Simulation summary

With PBEsol, we obtain for AgGaSe$_{2}$ (space group P4$_{2}$/m, tetragonal) (lattice parameters set to AgAlSe$_{2}$ values) a single-crystal elastic constant C33 of 42.15 GPa, a single-crystal elastic constant C44 of 0.66 GPa and a Poisson's ratio (Voigt–Reuss–Hill average) of 0.367.
With r2SCAN, we obtain for Ni$_{2}$SSe$_{2}$ (space group R-3m, rhombohedral) (at 6 gigapascals) a computed E$_{gap}$ of 0.00 eV.
Calculations on ScNiO$_{3}$ (space group R3c, rhombohedral) with PBEsol yield a lowest zone-center optical phonon frequency (negative if imaginary) of 91.40 cm-1.
With r2SCAN+D3(BJ), we obtain for Nb$_{3}$TeS$_{5}$ (space group P31m, trigonal) a crystallographic density D$_{x}$ of 5.056 g/cc, an average nearest-neighbor distance ⟨d$_{NN}$⟩ of 2.496 angstrom, a lattice parameter a of 5.905 angstrom, a lattice constant c of 6.162 angstrom and a mean bond length between the Nb site and its 6 nearest neighbours of 2.526 angstrom.
Calculations on HfCrAl$_{6}$ (space group P4/mmm, tetragonal) (parallel magnetic moments) with SOGGA yield a magnetization M of 0.20 μ_B/atom.
Calculations on Al$_{5}$B$_{2}$P$_{5}$As$_{2}$ (space group Imm2, orthorhombic) with AK13 yield a harmonic mean of the directional hole effective masses of 0.529 mₑ.
With MS-PBEl, we obtain for RhCu$_{2}$Al$_{4}$ (space group Cmmm, orthorhombic) (+2% biaxial (001) strain at constant perpendicular cell length) a N(E) within ~0.2 eV of E$_{F}$ of 0.243 states/eV per atom.
Calculations on Ru$_{3}$CoCu$_{6}$Al$_{2}$ (space group Cm, monoclinic) (+1.5% [010] uniaxial strain) with PBEsol yield a N(E) within ~0.4 eV of E$_{F}$ of 0.706 states/eV per atom, a spin polarization near E$_{F}$ of -21.25 %, a maximum spin magnetic moment on a single atom of 1.586 μ_B, an E$_{strain}$ of 0.592 meV per atom and an applied uniaxial stress (σ > 0 for tension) of 1.209 GPa.
Calculations on CsIBr$_{6}$ (space group C2/m, monoclinic) with WC (remark: doubtful) yield a harmonic mean of the directional hole effective masses of 0.407 mₑ.
Calculations on FeCo4Ni8 (space group C2/m) (at 4 GPa) with HSE06 yield a magnetization M of 1.30 μ_B/atom.
With rev-vdW-DF2, we obtain for Cu$_{2}$Ni$_{3}$Sn$_{2}$ (space group C2/m, monoclinic) (at 9 gigapascals) a N(E) within ~0.2 eV of E$_{F}$ of 0.551 states/eV per atom.
Calculations on Pb2CoPO6 (space group Fm-3m) with LDA yield a N(E) within ~0.2 eV of E$_{F}$ of 0.427 states/eV per atom, a spin polarization near E$_{F}$ of -92.01 % and a maximum spin magnetic moment on a single atom of 2.721 μ_B.